Calculated properties

At the a dielectric-dependent hybrid with spin–orbit coupling level, KNb0.25Ta0.75O3/CaZrO3, (001) orientation, at the in-plane lattice constant of KNb0.25Ta0.75O3 shows a valence band offset of KNb0.25Ta0.75O3 with respect to CaZrO3 of 0.293 eV, a calculated energy gap of KNb0.25Ta0.75O3 of 3.450 eV and a calculated energy gap of CaZrO<sub>3</sub> of 6.177 eV.

At the a dielectric-dependent hybrid with spin–orbit coupling level, β-Ga<sub>1.25</sub>Al<sub>0.75</sub>O<sub>3</sub>/β-AlGa<sub>0.5</sub>In<sub>0.5</sub>O<sub>3</sub>, (001) orientation, at the in-plane lattice constant of β-Ga<sub>2</sub>O<sub>3</sub> (remark: this method failed a lab check: barrier for holes) shows a valence band offset of β-Ga1.25Al0.75O3 with respect to β-AlGa0.5In0.5O3 of -0.116 eV.